First-principles data

| Compound | System | Functional | Remark | Result |
|---|---|---|---|---|
| added carbon atom in amorphous W₆₄B₂₀N₁₆ | in one cell, at the highest saddle of the easiest endless path, with nearby atoms B 1.68, W 2.02, W 2.08, W 2.22, W 2.35 Å away, without zero-point energy | PBEsol on rescaled r2SCAN geometries | not checked against measurements; for H in metallic glasses such barriers are mostly above the measured ones; a learned potential made the glass | activation energy of permeability per atom relative to diamond 2.43 eV |
| added boron atom in amorphous WN | in one cell, at the highest saddle of the easiest endless path, with nearby atoms N 1.48, N 1.50, W 2.14, W 2.31, W 2.60 Å away, without zero-point energy | RPBE on rescaled r2SCAN geometries | not checked against measurements; for H in metallic glasses such barriers are mostly above the measured ones; a learned potential made the glass | permeation activation energy per atom, from α-rhombohedral B 2.25 eV |
| an extra O atom in amorphous Ni55W45 | in one cell, at the highest saddle of the easiest endless path, with nearby atoms Ni 1.85, W 2.01, W 2.10, W 2.25 Å away, without zero-point energy | DFT-r2SCAN | not checked against measurements; a cell of the glass isn't fully settled; the settled glass's own saddles weren't calculated, which makes the barrier unsure; for H in metallic glasses such barriers are mostly above the measured ones; a learned potential made the glass | activation energy for permeation per atom relative to triplet O₂ gas -0.51 eV |
| added chlorine atom in amorphous Ti₃₅Al₁₅N₅₀ | mean over cells, without zero-point energy | RPBE on rescaled r2SCAN geometries | not checked against measurements; the glass itself settled at a saddle, which makes this unsure; a cell of the glass isn't fully settled; the settled glass's own saddles weren't calculated, which makes the barrier unsure; one hop may have a higher saddle; an unconverged hop may be higher; leaves out a cell with no converged saddle; for H in metallic glasses such barriers are mostly above the measured ones; a learned potential made the glass | energy barrier to permeation per permeating atom measured from gas-phase Cl₂ 2.19 eV |
| an extra C atom in amorphous W2C | in one cell, at the highest saddle of the easiest endless path, with nearby atoms W 1.92, W 1.92, W 2.07, W 2.13 Å away, without zero-point energy | RPBE on rescaled r2SCAN geometries | not checked against measurements; an unconverged hop may be higher; exchange with the host's own atoms wasn't searched, and may be easier; for H in metallic glasses such barriers are mostly above the measured ones; a learned potential made the glass | activation energy of permeability per atom relative to diamond 2.33 eV; activation energy for diffusion 2.16 eV |
| added nitrogen atom in amorphous W₆₄B₂₀N₁₆ | mean over cells, without zero-point energy | PBEsol on rescaled r2SCAN geometries | not checked against measurements; a cell of the glass isn't fully settled; the settled glass's own saddles weren't calculated, which makes the barrier unsure; exchange with the host's own atoms wasn't searched, and may be easier; for H in metallic glasses such barriers are mostly above the measured ones; a learned potential made the glass | energy barrier to permeation per permeating atom measured from gas-phase N₂ 1.00 eV |